DFT results

A surface Ru atom (bonded to 2 H and 9 Ru; level with the adsorbate-free surface's top heavy atom; one of 2 alike) beside reacted trisilylamine (split into H6NSi3 (on Ru) and 3 × H (on Ru)) on bare Ru(0001) slab (adsorbed at an areal density of 0.99/nm²) was studied in RPBE ΔSCF on r2SCAN+rVV10 geometries (remark: its lab check passed, but had no case like this; other products may be lower), where its Ru 3d5/2 binding energy (referenced to the Fermi level, calibrated to one measured line) equals 279.73 eV and its ruthenium 3d5/2 core-electron binding energy shift (ΔCEBE) from the same level in the substrate equals -0.26 eV.
Within PBEsol ΔSCF on r2SCAN+rVV10 geometries, a surface Ru atom (bonded to 6 Al and 4 Ru, and to Cl of the adsorbate; 0.1 Å above the adsorbate-free surface's top heavy atom; one of 2 alike) beside intact adsorbed SiHCl3 on bare RuAl(110) surface (adsorbed at an areal density of 1.00/nm²) (remark: its lab check passed, but had no case like this; its calibration, in a metal, may not carry over; at best metastable, as a reacted form is lower) is found to have a Ru 3d5/2 binding energy (referenced to the Fermi level, calibrated to one measured line) of 278.71 eV.